DFT results

Calculations on P-4m2 CdZnTe2(112) [zincblende (110)] grown on I-42d CuAlTe2(110) with r2SCAN+rVV10 with HSE06 band edges (remark: not checked against measurements) yield a hole barrier from CdZnTe2 into CuAlTe2 of -0.14 eV and an electron barrier from CuAlTe2 into CdZnTe2 of -0.73 eV.

With r2SCAN+rVV10 with HSE06 band edges, we obtain for single-layer h-BN/Al(111) an n-type SBH of 2.723 eV and a p-type SBH of 2.898 eV.